DFT results

* LaIn3 (Pm-3m), r2SCAN structure: HSE average Fermi velocity 9.73 ×10⁵ m/s
* solid In(C10H18NO2)2Cl (C10H18NO2 has SMILES CCOCCCN=C(C)C=C(C)[O-]), molecular crystal, space group P21/c, 4 formula units per primitive cell, hypothetical packing copied from the Ga analogue: r2SCAN+rVV10//rev-vdW-DF2 (remark: the same calculation in rev-vdW-DF2 missed its lab check on differences between like compounds) sublimation energy excluding zero-point and thermal contributions 189.7 kJ mol⁻¹, ΔH<sub>sub</sub>(298 K) estimated as ΔE<sub>static</sub> − 2RT 184.8 kJ mol⁻¹
* exchange reaction NbCl<sub>5</sub>(g) + Zn(C<sub>2</sub>H<sub>5</sub>)<sub>2</sub>(g) → Nb(C<sub>2</sub>H<sub>5</sub>)Cl<sub>4</sub>(g) + Zn(C<sub>2</sub>H<sub>5</sub>)Cl(g): ωB97M-V//ωB97X-D3(BJ) (remark: not checked against measurements) ΔH<sub>rxn</sub> at 298 K -65.1 kJ mol⁻¹, Δ<sub>r</sub>G(100 °C, 1 bar) -66.6 kJ mol⁻¹, Δ<sub>r</sub>G(200 °C, 1 bar) -67.3 kJ mol⁻¹, Δ<sub>r</sub>G(300 °C, 1 bar) -68.0 kJ mol⁻¹, Δ<sub>r</sub>G(400 °C, 1 bar) -68.7 kJ mol⁻¹
* gas-phase silylation Pt(CH3)3Cp + SiH4 → Pt(SiH3)(CH3)3 + CpH: transition-state theory with Eckart tunneling on PW6B95-D3(BJ)//ωB97X-D3(BJ) (remark: not checked against measurements) log10 of the bimolecular rate constant in cm³/(molecule·s) at 100 °C (high-pressure limit) -33.4, log10 of the bimolecular rate constant in cm³/(molecule·s) at 200 °C (high-pressure limit) -29.4, log10 of the bimolecular rate constant in cm³/(molecule·s) at 300 °C (high-pressure limit) -26.7, log10 of the bimolecular rate constant in cm³/(molecule·s) at 400 °C (high-pressure limit) -24.8
* gas-phase reaction V(NtBu)H3 → V(NtBu)H2 + H: ωB97M(2)//PBE0-D3(BJ) (remark: not checked against measurements) bond dissociation enthalpy at 298 K 253.2 kJ mol⁻¹
* amorphous phase of In-Ga-Zn-O with 3:1:2 cation stoichiometry, O atom (bonded to 3 In and 1 Zn; 2.76 Å from the defect) at interstitial H (charge -1; as H on metal; nearest metals In at 1.8 Å, In at 2.1 Å, Zn at 2.6 Å, Ga at 3.1 Å and In at 3.2 Å): r²SCAN (remark: such values missed their lab check; a learned potential made the glass; usually not the lowest form at this charge; the sign means little, as η is near 1) nuclear quadrupole coupling constant C_Q of ¹⁷O -1.57 MHz, asymmetry η<sub>Q</sub> of the quadrupole coupling tensor 0.98
* clean tungsten (110) surface, ordered monolayer of the carboxylic acid C7H6O2 (R-COOH → RCOO* + ½ H2, R = phenyl), 4.04 molecules per nm², 2 per cell: r2SCAN+rVV10 on rev-vdW-DF2 geometries (remark: this kind of calculation missed its lab check; such changes were mostly too negative) Φ<sub>coated</sub> − Φ<sub>uncoated</sub> -2.17 eV
* gas-phase reaction RuCp(allyl)(CO) + NH3 → Ru(allyl)(NH2)(CO) + CpH: ωB97M-V//PBE0-D3(BJ) (remark: not checked against measurements; the saddle lies below the separated products; the barrier from the reactants' complex may be much higher) apparent enthalpy barrier of the single step at 298 K, relative to infinitely separated reactants 196.3 kJ mol⁻¹, Δ‡G (one step, 298 K, 1 bar, from separated reactants) 242 kJ mol⁻¹, Δ‡G (one step, 500 K, 1 bar, from separated reactants) 273 kJ mol⁻¹, Δ‡G (one step, 700 K, 1 bar, from separated reactants) 303 kJ mol⁻¹
* pristine Ru(0001), reaction [C2H3O2]* + Ru(C6H6)(chd) → [C2H3O2]Ru(C6H6)* + chd (Ru(C6H6)(chd) = (benzene)(1,3-cyclohexadiene)ruthenium) at a full inhibitor layer of acetic acid (bound by AcOH → C2H3O2* + ½ H2; 7.6 per nm²), 1.57 nm² cell: optB88-vdW//r2SCAN+rVV10 (remark: not checked against measurements) overall reaction energy, separated reactants to separated products 2.71 eV
* SrZn<sub>5</sub> (P6/mmm), r2SCAN structure: GGA-PBEsol (ρ₀λ)_a, constant mean free path 13.1 ×10⁻¹⁶ Ω m², product of bulk resistivity and electron mean free path for current along c, with constant mean free path 10.5 ×10⁻¹⁶ Ω m², ρ·λ (constant-MFP model, with ρ taken as 3/Tr σ) 12.1 ×10⁻¹⁶ Ω m²
* the gas-phase dissociation PtCl3⁺ → PtCl2 + Cl⁺: ωB97M-V//ωB97X-D3(BJ) (remark: not checked against measurements) ΔE of dissociation at 0 K 4.72 eV
* densified amorphous SiO2, one N2 molecule, at one cell's bottleneck, in a ring of 8 Si and 8 O atoms, centred 1.66 Å from the nearest atom of the undisturbed glass, closest contact N to O 2.49 Å: r2SCAN+rVV10 (remark: the glass is a bond-switching model) jump distance 6.0 angstrom, maximum net host-atom displacement Δr<sub>max</sub> for the jump 0.5 angstrom, ΔE‡ for that one hop from the shallower to the deeper site (coarser settings) 0.53 eV, activation energy for that single hop out of the deeper well (coarser computational settings) 1.91 eV